Calculated properties

Pt2Au19Cu14 (P1), close pair by DFT (LDA) (remark: doubtful: it includes the strain energy of another functional's geometry) => pair association energy (negative favors association) 0.278 eV
(0001) MgNiO3 surface (R-3), 4.5 Å film by DFT (PBEsol) => ionization energy 4.3 eV
In3Cu2Co2Sb3 (P3m1), (11-20) surface, 4.1 Å film by MACE-MPA-0 (machine-learned potential) => γ_surf 0.5 J m-2
HfZr6C2N5 (Imm2), O incorporated on the C sublattice (next to 2 Hf and 4 Zr), 1 in 4 by r2SCAN+D3(BJ) => DOS within ~0.4 eV of EF 0.276 states/eV per atom
Nb4GeSe8 (P-1), neutral Nb vacancy defect (site 1 of 2), 26-atom cell, from the pure elements by rVV10 => defect formation energy 2.8 eV
(11-20) SrCaNCl surface (R3m), 11.2 Å film by DFT (LDA) (remark: doubtful: it includes the strain energy of another functional's geometry) => γ_surf 1.0 J m-2
(100) Cs4TeHI surface (I4mm), 14.1 Å film by hybrid DFT (HSE06) => calculated Eg (direct) 1.655 eV
In6GaP4As3 (Cm) by hybrid DFT (HSE06) => calculated largest eigenvalue gap in the neighborhood of the Fermi level 0.801 eV, calculated HOMO-LUMO gap 0.801 eV
ScIn2N3 (Immm), neutral Sc vacancy defect, 30-atom cell by DFT (r2SCAN) => net spin magnetic moment per cell 2.998 Bohr magnetons, largest local spin magnetic moment μ_spin 0.278 Bohr magnetons
ReOCl4 (I4), P incorporated on the O sublattice, 1 in 5 by DFT (LDA) => net spin magnetic moment per cell 4 Bohr magnetons, largest local spin magnetic moment μ_spin 0.631 Bohr magnetons
(010) Cr4Ni surface (Fmmm), 3.9 Å film by hybrid DFT (HSE06) => work function φ 4.8 eV
HgZn3Te4 (R3m), Bi incorporated on the Te sublattice (site 4 of 4), 1 in 16 by hybrid DFT (HSE06) (remark: doubtful) => calculated largest eigenvalue gap in the neighborhood of the Fermi level 0.937 eV, net spin magnetic moment per cell 0.000 Bohr magnetons, largest local spin magnetic moment μ_spin 0.000 Bohr magnetons
Sr3HfFeRuO9 (P3m1) by DFT (PBEsol) (remark: doubtful: the cell and its end members may not have kept one structure) => ΔE_mix vs. P-3m1 Sr3HfFe2O9 and P-3m1 Sr3HfRu2O9 0.268 meV per atom
(110) Ti2TaMn3 surface (P4/mmm), 6.3 Å film by WC (remark: doubtful) => DOS within ~0.2 eV of EF 1.091 states/eV per atom, spin polarisation in the vicinity of the Fermi level -43.61 %, largest local spin magnetic moment μ_spin 2.393 Bohr magnetons
(001) LaCoBC surface (P4/nmm), 7.7 Å film by DFT (r2SCAN) => DOS within ~0.2 eV of EF 0.742 states/eV per atom, largest local spin magnetic moment μ_spin 0.839 Bohr magnetons
Ba2FeTaO6 (P4/mmm), N incorporated on the O sublattice (next to 2 Ta), 1 in 24 by hybrid DFT (HSE06) (remark: not the ground state; doubtful) => net spin magnetic moment per cell 19 Bohr magnetons
(100) Sc3InN4 surface (I4/mmm), 4.5 Å film by PET-OMAD-S (machine-learned potential) => γ_surf 1.1 J m-2
Pt4AuCu (P4/mmm) by vdW-DF3-opt2 (remark: doubtful: it includes the strain energy of another functional's geometry) => formation energy per atom 0.0 eV per atom
(100) MgHfZn surface (P4/nmm), 8.0 Å film by BEEF-vdW => γ_surf 1.4 J m-2
MgScZr2 (P4mm) by DFT (PBEsol) => bulk modulus B0 68 GPa
(100) Cs3Rb2I5 surface (C2/m), 7.6 Å film by hybrid DFT (HSE06) => average nearest-neighbour interatomic distance 3.584 Å, film thickness (nucleus to nucleus) 6.030 Å, minimum nearest-neighbour distance 3.462 Å
VMo2 (Cmcm), neutral vanadium vacancy defect, 36-atom cell by r2SCAN+SOC => DOS within ~0.4 eV of EF 0.659 states/eV per atom
In2Al4N3P3 (P3m1), neutral Al vacancy defect (site 3 of 4), 48-atom cell, from the pure elements by DFT (r2SCAN) => defect formation energy 5.2 eV
(100) V2Pd surface (P4/nmm), 5.9 Å film by DFT (PBEsol) => DOS within ~0.2 eV of EF 1.270 states/eV per atom, spin polarisation in the vicinity of the Fermi level -1.21 %, largest local spin magnetic moment μ_spin 1.083 Bohr magnetons